First-principles data

TASK gives an O vacancy near the interface of orthorhombic Hf0.5Zr0.5O2(100) on amorphous Al2O3 (3.3 Å into the orthorhombic Hf0.5Zr0.5O2 from interface 1, at a site bonded to 1 Hf + 2 Zr) (remark: one site in one model; shallow levels aren't counted) a stable charge q for EF at the VBM of orthorhombic Hf0.5Zr0.5O2 of 2 e and a q_stable at EF = E_CBM of orthorhombic Hf0.5Zr0.5O2 of -2 e. HISS gives an O vacancy in the interfacial region of orthorhombic Hf0.5Zr0.5O2(100) on amorphous SiO2 (1.9 angstroms inside the SiO2 (amorphous) from interface 1) (remark: one site in one model; shallow levels aren't counted; the defect moves or rebonds away from this site; a nearby site is lower; a lower state of another sort isn't counted) a stable charge q for EF at the VBM of orthorhombic Hf0.5Zr0.5O2 of 2 e and a q_stable at EF = E_CBM of orthorhombic Hf0.5Zr0.5O2 of 0.00 e.